Compound	Symmetry	Method	Result
Na2SO4·8H2O	No. 2	r²SCAN+rVV10	elastic tensor component C44 11.0 GPa; elastic tensor component C55 13.9 GPa; elastic tensor component C66 15.1 GPa; elastic tensor component C14 0.6 GPa; elastic tensor component C15 0.0 GPa; elastic tensor component C16 0.3 GPa
SrBi2O3(TeO3)	R3	r²SCAN shifted to the HSE06 gap+SOC	refractive index in the long-wavelength limit 2.22; electronic contribution to the dielectric constant 4.95; index of refraction at 589 nm 2.35; birefringence in the long-wavelength limit 0.166; refractive-index anisotropy at 589 nm 0.206; Abbe number 11
NaCuZr2F11	P-1	DFT-r2SCAN	distance between the nearest copper and fluorine atoms 1.90 Å; distance between the nearest zirconium and fluorine atoms 1.95 Å; distance between the nearest sodium and fluorine atoms 2.20 Å
D022 WNi3	-	DFT-r2SCAN	elastic shear modulus 108 GPa; Young's modulus 286 GPa; Poisson's ratio ν 0.33; density 12.9 g/cc; bulk modulus B 274 GPa; universal anisotropy index (5G_V/G_R + K_V/K_R − 6) 0.92